{"formula": "CaCu9In2", "sg": "R-3m, #166", "xc": "r2SCAN", "interband part of Im ε(ω) at a photon energy of 3 eV": 9.3, "interband part of Im ε(ω) at a photon energy of 5 eV": 5.2}
{"formula": "KLiYCl5", "sg": "C2/c, #15", "xc": "r2SCAN+rVV10", "distance to the convex hull [meV atom⁻¹]": 38, "E_coh [eV per atom]": 4.14, "density [g/cm3]": 2.32}
{"formula": "SmMoO4", "sg": "C2/c, #15", "xc": "r2SCAN+U", "electron band mass [m0]": 1.20}
{"formula": "CaIrIn4", "sg": "Pmma", "xc": "r2SCAN", "average atomic basin volume of calcium from Bader analysis [Å3]": 15.3, "average atomic basin volume of iridium from Bader analysis [Å3]": 24.9, "average atomic basin volume of indium from Bader analysis [Å3]": 24.7}